Calculated properties

According to B3LYP-D4/C-PCM with no outer waters, the aqueous species FeCl2(H2O)4⁺ (high-spin octahedral, S = 5/2) has an iron–chlorine bond length of 2.260 angstrom, a shortest Fe–O(water) distance of 2.112 angstrom and a greatest iron–oxygen bond length to an aqua ligand of 2.171 angstrom.